W2Co2NiRh (C2) by DFT (r2SCAN) => mean density of states in a window of roughly ±0.4 eV centred on EF 1.007 states/eV per atom
Ta3WO6 (R3), substitutional Hf on the Ta site (site 3 of 3), site fraction 1/12 by DFT (LDA) => mean density of states in a window of roughly ±0.4 eV centred on EF 0.373 states/eV per atom
Cu3Au-type PtCu3, substitutional Bi on the Pt site, site fraction 1/8 by r2SCAN+SOC => mean density of states in a window of roughly ±0.4 eV centred on EF 0.318 states/eV per atom
Ti2TaNbC2 (P3m1), neutral Nb self-interstitial, 48 atoms/cell by HSEsol => mean density of states in a window of roughly ±0.4 eV centred on EF 0.462 states/eV per atom
Zr2NiSi3 (Fmmm), neutral Ni-on-Si antisite (site 2 of 2), 24-atom cell by hybrid DFT (HSE06) => mean density of states in a window of roughly ±0.4 eV centred on EF 0.328 states/eV per atom
Ti3Ga (Pm-3n), substitutional Ge on the Ga site, site fraction 1/8 by DFT (PBEsol) => mean density of states in a window of roughly ±0.4 eV centred on EF 1.308 states/eV per atom
CV2 (P-3m1), substitutional Ir on the vanadium site, site fraction 1/18 by BEEF-vdW => mean density of states in a window of roughly ±0.4 eV centred on EF 0.604 states/eV per atom
Fe4PdNi7 (P-1) by DFT (r2SCAN) => mean density of states in a window of roughly ±0.4 eV centred on EF 0.779 states/eV per atom, spin polarisation in the vicinity of the Fermi level -64.81 %, largest on-site spin moment 3.101 μ_B
Cr5Ir4 (I4/mmm) by r2SCAN+rVV10 => mean density of states in a window of roughly ±0.4 eV centred on EF 1.151 states/eV per atom
Mg2Rh6C (Fm-3m), substitutional Ge on the C site, site fraction 1/4 by DFT (r2SCAN) => mean density of states in a window of roughly ±0.4 eV centred on EF 0.803 states/eV per atom
ZrNi4Cu (F-43m), substitutional Pt on the Ni site, site fraction 1/16 by vdW-DF3-opt1 => mean density of states in a window of roughly ±0.4 eV centred on EF 0.685 states/eV per atom
Sc3Pt2Zn9 (C2/m) by DFT (PBEsol) => mean density of states in a window of roughly ±0.4 eV centred on EF 0.482 states/eV per atom
La6Ir2PtNi (R3) by HISS => mean density of states in a window of roughly ±0.4 eV centred on EF 0.601 states/eV per atom
Pd5PbSb (P4/mmm) by DFT (LDA) => mean density of states in a window of roughly ±0.4 eV centred on EF 0.413 states/eV per atom
NbW2MoCo8 (P-4m2), neutral Co vacancy defect (site 2 of 2), 24 atoms/cell by r2SCAN+rVV10 => mean density of states in a window of roughly ±0.4 eV centred on EF 1.048 states/eV per atom, spin polarisation in the vicinity of the Fermi level -23.81 %, total spin moment per cell 29.28 μ_B, largest on-site spin moment 1.896 μ_B
Ti4N (Pm-3m) by HSEsol => mean density of states in a window of roughly ±0.4 eV centred on EF 0.726 states/eV per atom
ScBiRu2O6 (R3) by DFT (r2SCAN) (remark: doubtful: the average over energy may be far from the value at the Fermi level itself, and can even change the other way) => mean density of states in a window of roughly ±0.4 eV centred on EF 0.662 states/eV per atom
YCuAl (P-62m), neutral Cu vacancy defect (next to 6 Al and 3 Y), 27 atoms/cell by r2SCAN+rVV10 => mean density of states in a window of roughly ±0.4 eV centred on EF 0.522 states/eV per atom
CaY2Al9 (R-3m), neutral Y-on-Ca antisite, 48-atom cell by hybrid DFT (HSE06) => mean density of states in a window of roughly ±0.4 eV centred on EF 0.383 states/eV per atom
Y4Pd3Cu (Pmm2), La substituting for Y (next to 7 Pd), 1 in 16 by DFT (PBEsol) => mean density of states in a window of roughly ±0.4 eV centred on EF 0.679 states/eV per atom
SrRh2P2 (I4/mmm), substitutional As on the P site, site fraction 1/10 by DFT (PBEsol) => mean density of states in a window of roughly ±0.4 eV centred on EF 0.631 states/eV per atom
RhPtPdSn (Pmmm), neutral Sn on the Rh site, 32 atoms/cell by hybrid DFT (HSE06) => mean density of states in a window of roughly ±0.4 eV centred on EF 0.428 states/eV per atom
Pt2S3Se (P3m1), neutral Pt vacancy defect (site 2 of 4), 36 atoms/cell by rVV10 => mean density of states in a window of roughly ±0.4 eV centred on EF 0.351 states/eV per atom
TaWCo4 (P63mc) by DFT (r2SCAN) => mean density of states in a window of roughly ±0.4 eV centred on EF 1.368 states/eV per atom
In3GaPSb3 (R3m), neutral Ga self-interstitial, 32 atoms/cell by optB86b-vdW => mean density of states in a window of roughly ±0.4 eV centred on EF 0.145 states/eV per atom
Ta2MoZn (P4/mmm) by DFT (r2SCAN) => mean density of states in a window of roughly ±0.4 eV centred on EF 0.442 states/eV per atom
TiRh2Sn (I4/mmm), substitutional W on the Ti site, site fraction 1/8 by DFT (r2SCAN) => mean density of states in a window of roughly ±0.4 eV centred on EF 0.551 states/eV per atom
HfZrTaS6 (P3m1), Cr substituting for Ta, 1 in 4 by r2SCAN+rVV10 => mean density of states in a window of roughly ±0.4 eV centred on EF 0.224 states/eV per atom, spin polarisation in the vicinity of the Fermi level 9.24 %, largest on-site spin moment 2.933 μ_B
Ba2SrTaO6 (P21/c), substitutional Na on the Sr site, site fraction 1/4 by r2SCAN+SOC => mean density of states in a window of roughly ±0.4 eV centred on EF 0.993 states/eV per atom
La6Pd12PtZn4 (Amm2), dopants on nearby sites by DFT (r2SCAN) => mean density of states in a window of roughly ±0.4 eV centred on EF 0.382 states/eV per atom, pair interaction energy (negative = attractive) 0.606 eV
CaAg4P2 (Cmmm), Si substituting for P, 12.5% Si by MS-PBEl => mean density of states in a window of roughly ±0.4 eV centred on EF 0.240 states/eV per atom
Zr2Nb3Fe (R-3m), Sc substituting for Nb, 16.7% Sc by r2SCAN+rVV10 => mean density of states in a window of roughly ±0.4 eV centred on EF 0.858 states/eV per atom